{"formula": "Nb2VSi2", "sg": "P4/mbm", "case": "(100) surface, 13.0 Å film", "xc": "PBEsol", "work function φ [eV]": 4.29}
{"formula": "orthorhombic Ni2Ti4P3", "sg": "No. 38", "case": "neutral vacancy on the titanium sublattice (V_Ti) (site 2 of 3), 36-atom cell, from the pure elements", "xc": "r²SCAN", "defect formation energy [eV]": 2.07}
{"formula": "(110) tetragonal Ag5ZrMg4 surface", "sg": "No. 123", "case": "8.9 Å film", "xc": "PBEsol", "work function φ [eV]": 4.00}
{"formula": "tetragonal AgRbBr3", "sg": "No. 87", "xc": "PBEsol", "DOS within ~0.4 eV of EF [states/eV per atom]": 0.244}
{"formula": "MgMn2Cl6", "sg": "C2/m", "case": "sheet, 2 layers", "xc": "PBEsol+DMFT", "remark": "not the ground state", "largest persistent d-electron local moment in the paramagnet [μ_B]": 4.869, "largest unscreened (instantaneous) d-shell local moment [μ_B]": 4.881}
{"formula": "ScPd2Cu", "sg": "P4/mmm", "xc": "r²SCAN", "a-axis lattice constant [angstrom]": 4.021, "c-axis lattice parameter [angstrom]": 3.697}
{"formula": "rhombohedral Y2PTe", "sg": "No. 160", "xc": "r²SCAN+SOC", "DOS within ~0.4 eV of EF [states/eV per atom]": 0.419}
{"formula": "(110) tetragonal GaAgPd2 surface", "sg": "No. 123", "case": "4.1 Å film", "xc": "r²SCAN", "remark": "doubtful", "DOS within ~0.2 eV of EF [states/eV per atom]": 0.485}